First-principles data

[OFR2] VRh (P4/mmm): formation energy per atom = -0.38 eV atom⁻¹
[MS-B86bl] SrY2Ag2Au (I4mm): formation energy per atom = -0.52 eV atom⁻¹
[DFT-LDA] Mn2AsPSe8 (P-1): formation energy per atom = -0.27 eV atom⁻¹
[DFT (r2SCAN)] Ga4Al3Sb7 (R3m): formation energy per atom = -0.25 eV atom⁻¹
[DFT (r2SCAN)] La2ScIn3Te6 (Cm): formation energy per atom = -1.13 eV atom⁻¹
[DFT-LDA] NaInGeO4 (I-4) (remark: doubtful: it includes the strain energy of another functional's geometry): formation energy per atom = -1.81 eV atom⁻¹
[BEEF-vdW] ordered In0.625Ga0.375P (R3m) (remark: doubtful: it includes the strain energy of another functional's geometry): formation energy per atom = -0.26 eV atom⁻¹
[RPA@r2SCAN] Nb2MoPt (Fm-3m): formation energy per atom = -0.23 eV atom⁻¹
[SOGGA] SrCa2Zn2 (Cmmm): formation energy per atom = -0.13 eV atom⁻¹
[hybrid DFT (HSE06)] HfZrCSb (P-6m2): formation energy per atom = -0.90 eV atom⁻¹
[hybrid DFT (HSE06)] CsNaTa2O6 (Fm-3m): formation energy per atom = -2.57 eV atom⁻¹
[SOGGA] Mg2Hg4SeS5 (Cm): formation energy per atom = -0.53 eV atom⁻¹